When Bi3Co3O11(100) surface (Pn-3) is calculated with r²SCAN, the surface energy per unit area is 0.8 J/m^2.
We ran r²SCAN on O6Y3Zr(11-20) surface (R-3) (remark: perhaps lowered by a distortion) and found that its surface energy per unit area is 1.1 J/m^2.
When BiNi2Te3(0001) surface (P-3m1) (nonmagnetic calculation) is calculated with r2SCAN+rVV10, the surface energy per unit area is 0.4 J/m^2.
We ran r²SCAN on the (11-22) surface of CrN (P-6m2) and found that its surface energy per unit area is 1.6 J/m^2.
When the (100) surface of Ba2PbInTi2Nb2O12 (P-4m2) is calculated with r²SCAN, the surface energy per unit area is 0.9 J/m^2.
When Fe8Sn(12-32) surface (R-3) is calculated with r²SCAN, the surface energy per unit area is 2.1 J/m^2.
When As2O2S(100) surface (Pc) is calculated with r2SCAN+rVV10, the surface energy per unit area is 0.1 J/m^2.
When the (0001) surface of Na2Ba2O (P63/mmc) is calculated with r²SCAN, the surface energy per unit area is 0.3 J/m^2.
When In3S4(311) surface (Fd-3m) is calculated with r2SCAN+rVV10, the surface energy per unit area is 0.3 J/m^2.
We ran r²SCAN on Ba3O9Y4(01-12) surface (R3) and found that its surface energy per unit area is 0.9 J/m^2.
We ran r²SCAN on Cs7Ga4HfLu3O16(111) surface (P-4) and found that its surface energy per unit area is 0.7 J/m^2.
We ran r2SCAN+rVV10 on La2PbS4(100) surface (I-42d) and found that its surface energy per unit area is 0.7 J/m^2.